| compound | system | theory | remark | isotropic ⁷⁷Se hyperfine coupling constant [MHz] | anisotropic ⁷⁷Se hyperfine coupling constant b (A∥ = a + 2b) [MHz] |
|---|---|---|---|---|---|
| diamond cubic silicon | Ge–Se defect pair (Ge_Si–Se_Si), charge +1, spin 1/2, about C3v symmetry, nucleus: Se with 3 Si at 2.49 to 2.51 Å and 1 Ge at 2.66 Å, part of the defect, 2.66 Å from the atom with the most spin | PBEsol on HSE06 geometries | probably depends on the cell's size; the isotropic part lacks core polarization; in a test radical the isotropic part was over 25% off the all-electron value | 1366 | -0.64 |